First-principles data

When zinc-blende-type ZnS alloyed with Mg at a cation fraction of 16.7% (0 GPa, Zn<sub>40</sub>Mg<sub>8</sub>S<sub>48</sub> quasirandom supercell, single configuration) is calculated with r2SCAN+rVV10, the Q<sub>Bader</sub>(Zn), mean is 0.97 e, the Q<sub>Bader</sub>(Mg), mean is 1.67 e and the Q<sub>Bader</sub>(S), mean is -1.08 e.

We ran r2SCAN+rVV10 on Zn<sub>0.67</sub>Mg<sub>0.33</sub>O constrained to the flat-layered hexagonal structure and containing 8.33% Li on a cation basis plus compensating V_O on 4.17% of the O sublattice (0 GPa, Zn<sub>28</sub>Mg<sub>16</sub>Li<sub>4</sub>O<sub>46</sub> quasirandom supercell, single configuration) and found that its Q<sub>Bader</sub>(Zn), mean is 1.29 e, its Q<sub>Bader</sub>(Mg), mean is 1.74 e, its Q<sub>Bader</sub>(Li), mean is 0.89 e and its Q<sub>Bader</sub>(O), mean is -1.47 e.

We ran r2SCAN+rVV10 on rock-salt Zn<sub>0.67</sub>Mg<sub>0.33</sub>O with 4.17% Ga substitution and 2.08% compensating cation vacancies (both per cation site) (0 GPa, Zn<sub>29</sub>Mg<sub>16</sub>Ga<sub>2</sub>O<sub>48</sub> quasirandom supercell, single configuration) and found that its Q<sub>Bader</sub>(Zn), mean is 1.33 e, its Q<sub>Bader</sub>(Mg), mean is 1.75 e, its Q<sub>Bader</sub>(Ga), mean is 1.96 e and its Q<sub>Bader</sub>(O), mean is -1.47 e.

When Be-substituted ZnO in the layered hexagonal phase, kept flat, with Be at 8.33% cation-site occupancy (in-plane lattice fixed to that of wurtzite (0001) at 0% biaxial strain, one Zn<sub>44</sub>Be<sub>4</sub>O<sub>48</sub> special quasirandom structure) is calculated with r2SCAN+rVV10, the Q<sub>Bader</sub>(Zn), mean is 1.30 e, the Q<sub>Bader</sub>(Be), mean is 1.75 e and the Q<sub>Bader</sub>(O), mean is -1.34 e.

We ran r2SCAN+rVV10 on rock-salt Zn<sub>0.67</sub>Mg<sub>0.33</sub>O with 8.33% Ga substitution and 4.17% compensating cation vacancies (both per cation site) (0 GPa, Zn<sub>26</sub>Mg<sub>16</sub>Ga<sub>4</sub>O<sub>48</sub> quasirandom supercell, single configuration) and found that its Q<sub>Bader</sub>(Zn), mean is 1.33 e, its Q<sub>Bader</sub>(Mg), mean is 1.75 e, its Q<sub>Bader</sub>(Ga), mean is 1.96 e and its Q<sub>Bader</sub>(O), mean is -1.47 e.

When Ca-substituted ZnO in the layered hexagonal phase, kept flat, with Ca at 25% cation-site occupancy (in-plane lattice fixed to that of wurtzite (0001) at +1% biaxial strain, one Zn<sub>36</sub>Ca<sub>12</sub>O<sub>48</sub> special quasirandom structure) is calculated with r2SCAN+rVV10, the Q<sub>Bader</sub>(Zn), mean is 1.28 e, the Q<sub>Bader</sub>(Ca), mean is 1.52 e and the Q<sub>Bader</sub>(O), mean is -1.34 e.

When Li/B co-substituted ZnO in the layered hexagonal phase, kept flat, with cation-site fractions of 8.33% and 8.33%, respectively (0 GPa, Zn<sub>40</sub>Li<sub>4</sub>B<sub>4</sub>O<sub>48</sub> quasirandom supercell, single configuration) is calculated with r2SCAN+rVV10, the Q<sub>Bader</sub>(Zn), mean is 1.31 e, the Q<sub>Bader</sub>(Li), mean is 0.89 e, the Q<sub>Bader</sub>(B), mean is 2.39 e and the Q<sub>Bader</sub>(O), mean is -1.36 e.

We ran r2SCAN+rVV10 on the polar Pca2₁ phase of Hf<sub>0.5</sub>Zr<sub>0.5</sub>O<sub>2</sub> with 3.12 cat.% Zn and compensating vacancies on 1.56% of O sites (in-plane cell vectors of the polar phase's (001) plane scaled by +2% biaxial strain, own orientation of lowest energy, one special quasi-random Zr<sub>16</sub>Hf<sub>15</sub>ZnO<sub>63</sub> cell) and found that its Q<sub>Bader</sub>(Zn), mean is 1.36 e, its Q<sub>Bader</sub>(Hf), mean is 2.73 e, its Q<sub>Bader</sub>(Zr), mean is 2.69 e and its Q<sub>Bader</sub>(O), mean is -1.35 e.

We ran r2SCAN+rVV10 on w-ZnS:Mg with Mg at 50% of cation sites (0 GPa, Zn<sub>24</sub>Mg<sub>24</sub>S<sub>48</sub> quasirandom supercell, single configuration) and found that its Q<sub>Bader</sub>(Zn), mean is 0.98 e, its Q<sub>Bader</sub>(Mg), mean is 1.68 e and its Q<sub>Bader</sub>(S), mean is -1.33 e.

When ZnO:La with compensating cation vacancies, layered hexagonal with the layers fixed flat, cation-site fractions 12.5% La and 6.25% vacant (0 GPa, Zn<sub>39</sub>La<sub>6</sub>O<sub>48</sub> quasirandom supercell, single configuration) is calculated with r2SCAN+rVV10, the Q<sub>Bader</sub>(Zn), mean is 1.29 e, the Q<sub>Bader</sub>(La), mean is 2.08 e and the Q<sub>Bader</sub>(O), mean is -1.31 e.